Simulation summary

| formula | space group | functional | result |
|---|---|---|---|
| zinc blende MgSe | - | r2SCAN+rVV10 | average Mg vibrational frequency ω_av 251 cm-1; average Se vibrational frequency ω_av 136 cm-1 |
| RhAsO4 | #109 | r²SCAN | phonon band centre 424 cm-1; Debye temperature from the mean phonon frequency 814 K; widest gap in the phonon density of states 67 cm-1; zero-point energy 78.9 meV atom⁻¹; mass-specific isochoric heat capacity at 298 K 0.434 J g⁻¹ K⁻¹ |
| Cu3MoS4 | #215 | r²SCAN | average Cu vibrational frequency ω_av 122 cm-1; average Mo vibrational frequency ω_av 206 cm-1; average S vibrational frequency ω_av 257 cm-1 |
| La5Sn2O12 | #12 | r²SCAN | phonon band centre 281 cm-1; Debye temperature from the mean phonon frequency 539 K; widest gap in the phonon density of states 12 cm-1; zero-point energy 52.3 meV atom⁻¹; mass-specific isochoric heat capacity at 298 K 0.354 J g⁻¹ K⁻¹ |
| Ta2S | #57 | r²SCAN | average Ta vibrational frequency ω_av 139 cm-1; average S vibrational frequency ω_av 304 cm-1 |
| AgMg2InS4 | #8 | r²SCAN | average Ag vibrational frequency ω_av 68 cm-1; average Mg vibrational frequency ω_av 252 cm-1; average In vibrational frequency ω_av 121 cm-1; average S vibrational frequency ω_av 241 cm-1 |
| Heusler Ru2TiSn | #225 | r²SCAN | average Ru vibrational frequency ω_av 187 cm-1; average Ti vibrational frequency ω_av 233 cm-1; average Sn vibrational frequency ω_av 174 cm-1 |
| ordered Sr0.5Ca0.5AlSiN3 | #1 | r²SCAN | average Sr vibrational frequency ω_av 148 cm-1; average Ca vibrational frequency ω_av 196 cm-1; average Al vibrational frequency ω_av 445 cm-1; average Si vibrational frequency ω_av 526 cm-1; average N vibrational frequency ω_av 584 cm-1 |